DFT-LDA run on Co2NiSi6 (I4/mmm), (100) surface, 3.8 Å film finished: vacuum work function = 4.89 eV
HSE06@PBE run on Sb2 Se3, two-dimensional crystal finished: ionization energy = 5.50 eV
MACE-MPA-0 (machine-learned potential) run on B4 Co1 Fe1 Ni2 (No. 6), Al substituting for Fe (AlFe), 1 out of 4 finished: substitutional energy = 0.85 eV
rVV10 run on Te8 Ti3 W1 (No. 187) finished: calculated energy separation between the highest filled and lowest empty states = 0.000 eV
r²SCAN run on SnSi5C2 (Cm), (010) surface, 5.4 Å film finished: vacuum work function = 5.07 eV
GGA-PBEsol run on rock-salt LaSe (110) (No. 225), 10.6-Å-thick slab finished: calculated E_gap = 0.00 eV; vs experiment: bulk LaSe (NaCl type, Fm-3m): band gap = 0 eV (a metal, no gap)
GGA-PBE run on C4 Ta2 W1 Zr1 (No. 65), Mo substituting for W (MoW), 1 out of 4 finished: substitutional energy = -0.14 eV
PBE+D3(BJ) run on ordered W0.25Mo0.75S1.25Se0.75 (No. 6), As substituting for Se (AsSe) (next to 3 Mo), 1 out of 6 finished: substitutional energy = 1.39 eV